Task: estimate the one-shot HSE06 on r²SCAN+rVV10 orbitals and geometries result for a freestanding Hf0.5Zr0.5O2 membrane with (100) faces and 8 cation layers, derived from the centrosymmetric Pbcn polymorph (bare slab with cations ordered in alternating Hf and Zr planes, Miller indices for a 4.9 × 5.7 × 5.2 Å cell) (remark: not checked against measurements; the k-mesh can miss a band edge).
Answer: ionization energy averaged over both surfaces 8.34 eV, electron affinity averaged over both surfaces 2.68 eV and calculated E_g (counting any surface states) 5.66 eV

Task: estimate the one-shot HSE06 on r²SCAN+rVV10 orbitals and geometries result for a free-standing (-101) slab of monoclinic (P21/c) HfO2 with 8 cation layers (-3% equibiaxial strain, adsorbate-free) (remark: this method missed its lab check; the k-mesh can miss a band edge).
Answer: ionization energy from the bulk VBM averaged over both surfaces 7.65 eV

Q: What does one-shot HSE06 on r²SCAN+rVV10 orbitals and geometries give for a free-standing (001) slab of monoclinic (P21/c) ZrO2 with 6 cation layers (each face with 1 extra O in peroxide form per 27 Å² surface cell) (remark: not checked against measurements; the k-mesh can miss a band edge)?
A: The ionization energy averaged over both surfaces is 7.89 eV, the electron affinity averaged over both surfaces is 2.74 eV and the calculated E_g (counting any surface states) is 5.16 eV.

Task: estimate the HSE06 on r²SCAN+rVV10 geometries result for a free-standing (0001) film of 4 cation layers cut from α (corundum, R-3c) Ga2O3 (indexed on a 5.0 × 5.0 × 13.4 Å cell, bare) (remark: not checked against measurements; the k-mesh can miss a band edge).
Answer: ionization energy averaged over both surfaces 7.86 eV, electron affinity averaged over both surfaces 3.16 eV and calculated E_g (counting any surface states) 4.70 eV

Q: What does HSE06 on r²SCAN+rVV10 geometries give for a free-standing (101) film of 4 cation layers cut from anatase (I41/amd) TiO2 (at -2% biaxial strain, bare) (remark: this method missed its lab check; the k-mesh can miss a band edge)?
A: The ionization energy from the bulk VBM averaged over both surfaces is 8.38 eV.

Task: estimate the one-shot HSE06 on r²SCAN+rVV10 orbitals and geometries result for a free-standing (-111) film of 6 cation layers cut from monoclinic (P21/c) ZrO2 (bare, doped with 1 Ge for Zr per 44 Å² cell, dopants in the second cation layer) (remark: not checked against measurements; the k-mesh can miss a band edge).
Answer: IP (surface near the dopants) 7.52 eV, far-side ionization potential (IP) 7.60 eV, depth of the conduction band minimum below the vacuum level of the face near the dopants 2.48 eV, far-side electron affinity 2.55 eV and calculated E_g (counting any surface states) 5.04 eV

Q: What does one-shot HSE06 on r²SCAN+rVV10 orbitals and geometries give for a free-standing (111) film of 5 cation layers cut from cubic (fluorite, Fm-3m) CeO2 (with 1 NH3 taken up on each face per 51 Å² cell) (remark: this method missed its lab check; sensitive to the arrangement of H; the k-mesh can miss a band edge)?
A: The ionization energy from the bulk VBM averaged over both surfaces is 5.99 eV.